RPA@r2SCAN run on cubic lead metasilicate (Pm-3m, #221) finished: ΔH_f = -2.02 eV per atom; vs measured: PbSiO3 (phase not stated): formation enthalpy = -273.7 kcal/mol (298 K)
r2SCAN+rVV10 run on cubic FeIrNiGa (F-43m, #216) finished: ΔH_f = -0.29 eV per atom